We ran rev-vdW-DF2//r²SCAN+rVV10 on the reaction O-H* + Ru(tmm)(CO)3 → O-Ru(CO)3(tmm·H)* (Ru(tmm)(CO)3 = tricarbonyl(trimethylenemethane)ruthenium) at a full inhibitor layer of HCOOH (bound by HCOOH + OH* → CHO2* + H2O; 4.1 per nm²), less one molecule per cell, on amorphous SiO2 with 4.1 OH per 100 Å² of surface (slab cell with a surface area of 1.45 nm²) (remark: not checked against measurements; one patch of a glass that a learned potential made; the slab has a lower form) and found that its apparent activation energy relative to the separated reactants is 0.82 eV, its transition-state energy relative to the adsorbed state is 1.28 eV, its increase in TS energy caused by the inhibitor, relative to the uninhibited surface, each at its best site is 0.58 eV and its reaction energy before product desorption, relative to the separated reactants is 0.06 eV. When the reaction [C4H10O3P]H* + Hf(NEtMe)4 → [C4H10O3P]Hf(NEtMe)3* + HNEtMe (Hf(NEtMe)4 = tetrakis(ethylmethylamido)hafnium) at a full inhibitor layer of butylphosphonic acid (bound by BuPO3H2 → PC4H10O3* + ½ H2; 5.7 per nm²) on Ru (0001), bare (slab cell with a surface area of 1.57 nm²) is calculated with rev-vdW-DF2//r²SCAN+rVV10 (remark: not checked against measurements; a lower path may exist; from a constrained structure, not a true saddle; the reference layer relaxed to a lower form), the apparent activation energy relative to the separated reactants is 6.70 eV and the transition-state energy relative to the adsorbed state is 7.29 eV. We ran HSE06-D3(BJ)//r²SCAN+rVV10 on the reaction RuO4 → RuO4* (in which the surface's Si-N bond parts) at a full inhibitor layer of octylphosphonic acid (bound by OctPO3H2 + NH2* → PC8H18O3* + NH3; 4.3 per nm²), less one molecule per cell, on amorphous Si3N4 with surface densities of 4.3 NH2 and 4.3 NH per nm² (slab cell with a surface area of 1.16 nm²) (remark: not checked against measurements; a structure isn't fully relaxed; from a constrained structure, not a true saddle; its edge-sharing tetrahedra may be unusually reactive; its electronic state is in doubt; one patch of a glass that a learned potential made; other bonds change too; the reference layer relaxed to a lower form; the slab has a lower form) and found that its apparent activation energy relative to the separated reactants is 4.88 eV, its transition-state energy relative to the adsorbed state is 5.25 eV and its increase in TS energy caused by the inhibitor, relative to the uninhibited surface, each at its best site is 4.33 eV. We ran r²SCAN+rVV10 on the reaction [CH3S]* + MoCl5 → Cl* + [CH3S]MoCl4 at a full inhibitor layer of methanethiol (bound by MeSH → CH3S* + ½ H2; 6.2 per nm²) on TiN (100), bare (slab cell with a surface area of 1.78 nm²) (remark: not checked against measurements; from a constrained structure, not a true saddle) and found that its apparent activation energy relative to the separated reactants is -0.64 eV. When the reaction O-H* + Ru(tmm)(CO)3 → O-Ru(CO)3(tmm·H)* (Ru(tmm)(CO)3 = tricarbonyl(trimethylenemethane)ruthenium) at a full inhibitor layer of 3-hexyne (bound by hexyne + H* → C6H11*; 2.8 per nm²), less one molecule per cell, on Cu2O(100) with 5.6 bridging OH per nm² (a model of copper's native oxide) (1.43 nm² cell) is calculated with HSE06-D3(BJ)//r²SCAN+rVV10 (remark: not checked against measurements), the apparent activation energy relative to the separated reactants is 1.00 eV, the transition-state energy relative to the adsorbed state is 1.90 eV, the increase in TS energy caused by the inhibitor, relative to the uninhibited surface, each at its best site is 0.69 eV and the reaction energy before product desorption, relative to the separated reactants is 0.54 eV. We ran HSE06-D3(BJ)//r²SCAN+rVV10 on the reaction SiPh(OMe)3 → SiPh(OMe)2* + OMe* (SiPh(OMe)3 = trimethoxy(phenyl)silane) on amorphous HfO2 with 6.7 OH per 100 Å² of surface (slab cell with a surface area of 1.19 nm²) (remark: r2SCAN+rVV10 missed its lab check on barriers; a lower path may exist; a proton moves first, over the path's highest saddle; one patch of a glass that a learned potential made; other bonds change too) and found that its transition-state energy (relative to the separated reactants, after a proton's move) is -1.79 eV. When the reaction [CH3O3S]* + Mo(CO)6 → [CH3O3S]Mo(CO)5* + CO at a full inhibitor layer of methanesulfonic acid (bound by MeSO3H → CH3SO3* + ½ H2; 5.9 per nm²) on bare Mo(110) (1.54 nm² cell) is calculated with rev-vdW-DF2//r²SCAN+rVV10 (remark: not checked against measurements), the apparent activation energy relative to the separated reactants is 1.07 eV, the transition-state energy relative to the adsorbed state is 1.46 eV, the reaction energy before product desorption, relative to the separated reactants is 0.32 eV and the ΔE_rxn (separated reactants → separated products) is 0.47 eV. We ran r²SCAN+rVV10 on the reaction [C6H13S]* + Mo(CO)6 → [C6H13S]Mo(CO)5* + CO at a full inhibitor layer of hexanethiol (bound by HexSH + OH* → C6H13S* + H2O; 4.5 per nm²) on amorphous Al2O3 with 7.2 OH per nm² (1.11 nm² cell) (remark: not checked against measurements; from a constrained structure, not a true saddle; one patch of a glass that a learned potential made; the slab has a lower form) and found that its apparent activation energy relative to the separated reactants is 2.46 eV and its transition-state energy relative to the adsorbed state is 2.91 eV.